First-principles data

the gas-phase ligand exchange Ru(EtCp)2 + AlCl3 → Ru(EtCp)Cl + Al(EtCp)Cl2 was studied in transition-state theory with Eckart tunneling on ωB97M-V//ωB97X-D3(BJ) (remark: not checked against measurements; in ωB97M-V at 300 °C it's limited by the products' separation, so only an upper bound), where its log10 of the ratio of reaction rate to collision rate at 100 °C in the high-pressure limit equals -31.2, its log10 of the ratio of reaction rate to collision rate at 200 °C in the high-pressure limit equals -24.1, its log10 of the ratio of reaction rate to collision rate at 300 °C in the high-pressure limit equals -19.5 and its log10 of the ratio of reaction rate to collision rate at 400 °C in the high-pressure limit equals -16.3. Within transition-state theory on rev-vdW-DF2//r2SCAN+rVV10, the reaction [C2H3O2]* + Mo(PhEt)2 → [C2H3O2]Mo(PhEt)* + PhEt (Mo(PhEt)2 = bis(ethylbenzene)molybdenum) at a full inhibitor layer of acetic acid (bound by AcOH + OH* → C2H3O2* + H2O; 3.4 per nm²), less one molecule per cell, on amorphous SiO2 surface bearing 4.1 OH groups per nm² (1.45 nm² surface unit cell, gas-phase pressure of 10 Pa) (remark: not checked against measurements; from a constrained structure, not a true saddle; one patch of a glass that a learned potential made; the constraint may raise the top; the products lie above the transition state; the slab has a lower form; with estimated vibrations) is found to have a log10 of the fraction of impinging molecules that react at 250 °C of -17.7. Within transition-state theory with Eckart tunneling on ωB97M-V//ωB97X-D3(BJ), gas-phase abstraction from SiBr4 by SiH3 to form SiBr3 and SiH3Br is found to have a log10 of the ratio of reaction rate to collision rate at 100 °C in the high-pressure limit of -8.7, a log10 of the ratio of reaction rate to collision rate at 200 °C in the high-pressure limit of -7.7, a log10 of the ratio of reaction rate to collision rate at 300 °C in the high-pressure limit of -7.1 and a log10 of the ratio of reaction rate to collision rate at 400 °C in the high-pressure limit of -6.6. the homogeneous gas reaction in which Co(CH2CHCH2)(CO)3 and AlCl3 swap ligands to yield CoCl(CO)3 and Al(CH2CHCH2)Cl2 was studied in transition-state theory with Eckart tunneling on ωB97M-V//ωB97X-D3(BJ) (ωB97X-V for some structures) (remark: not checked against measurements; needs a change of spin, so may be far slower; overstated, as the saddle lies below the reactants), where its decadic logarithm of the fraction of reactive collisions for the singlet pathway in the infinite-pressure limit at 100 °C equals -4.5, its decadic logarithm of the fraction of reactive collisions for the singlet pathway in the infinite-pressure limit at 200 °C equals -4.7, its decadic logarithm of the fraction of reactive collisions for the singlet pathway in the infinite-pressure limit at 300 °C equals -4.8 and its decadic logarithm of the fraction of reactive collisions for the singlet pathway in the infinite-pressure limit at 400 °C equals -5.0. Within transition-state theory on rev-vdW-DF2//r2SCAN+rVV10, the reaction MoO2Cl2 → MoO2Cl* + Cl* at a full inhibitor layer of bis(dimethylamino)dimethylsilane (bound by SiMe2(NMe2)2 → SiC6H17N2* + ½ H2; 1.9 per nm²), less one molecule per cell, on clean (0001) surface of ruthenium (1.57 nm² surface unit cell, gas-phase pressure of 10 Pa) (remark: not checked against measurements; an upper limit; with estimated vibrations) is found to have a log10 of the fraction of impinging molecules that react at 400 °C of 0.0. Within transition-state theory with Eckart tunneling on ωB97M-V//ωB97X-D3(BJ), the gas-phase reaction Mo(CO)5 + C6H5OH → MoH(OC6H5)(CO)5 (second reactant: a molecular model of a phenolic hydroxyl; surface modeled: an oxidised carbon mask, or a resist) (remark: not checked against measurements) is found to have a log10 of the ratio of reaction rate to collision rate at 100 °C in the high-pressure limit of -16.6, a log10 of the ratio of reaction rate to collision rate at 200 °C in the high-pressure limit of -14.3, a log10 of the ratio of reaction rate to collision rate at 300 °C in the high-pressure limit of -12.9 and a log10 of the ratio of reaction rate to collision rate at 400 °C in the high-pressure limit of -11.8. Within transition-state theory with Eckart tunneling on ωB97M-V//ωB97X-D3(BJ), the gas-phase reaction HfCl4 + HOSiH2OSiH2OH → Hf(OSiH2OSiH2OH)Cl3 + HCl (second reactant: a molecular model of a pair of neighbouring silanols; surface modeled: silica) (remark: not checked against measurements; a proton relay through the neighboring OH wasn't searched, and can be far lower; another of the model's groups binds in the highest saddle, which may lie too low; overstated, as the saddle lies below the reactants) is found to have a log10 of the ratio of reaction rate to collision rate at 100 °C in the high-pressure limit of 0.0, a log10 of the ratio of reaction rate to collision rate at 200 °C in the high-pressure limit of -0.2, a log10 of the ratio of reaction rate to collision rate at 300 °C in the high-pressure limit of -1.0 and a log10 of the ratio of reaction rate to collision rate at 400 °C in the high-pressure limit of -1.8. the gas-phase ligand exchange Ru(C2H5)Cp(CO)2 + Si2H6 → RuHCp(CO)2 + CH3CH2SiH2SiH3 was studied in transition-state theory with Eckart tunneling on ωB97M-V//ωB97X-D3(BJ) (remark: not checked against measurements; part of the path wasn't followed, so the barrier may be higher), where its log10 of the ratio of reaction rate to collision rate at 100 °C in the high-pressure limit equals -30.4, its log10 of the ratio of reaction rate to collision rate at 200 °C in the high-pressure limit equals -25.2, its log10 of the ratio of reaction rate to collision rate at 300 °C in the high-pressure limit equals -21.8 and its log10 of the ratio of reaction rate to collision rate at 400 °C in the high-pressure limit equals -19.3.